Compound & Symmetry & System & Theory & Remark & Result \\
\hline
SiO2 on Si(110) (model 2) & - & Si atom (bonded to 3 O at 1.61 to 1.62 Å and 1 Si at 2.29 Å; 0.5 Å into the Si from the interface) in a stack & HSE06 ΔSCF & atoms' shifts narrowly missed their lab check; one small model of the interface; the frozen core made Si's shifts 12% too large in test molecules & Si 2p core-level shift with respect to the mean binding energy in the silicon interior 2.08 eV \\
diamond cubic Si & Fd-3m & As on Si's site next to interstitial F, charge 0, atom: Si with 1 F at 1.78 Å, 3 Si at 2.37 Å and 1 As at 2.63 Å, 1.8 Å from the defect & HSE06 ΔSCF on r²SCAN geometries & such values missed their lab check; one k-point can split like atoms by about 0.3 eV; the frozen core may make Si's shifts 10 to 20% too large & E_B(Si 2p) − E_B(Si 2p, perfect crystal) 0.68 eV \\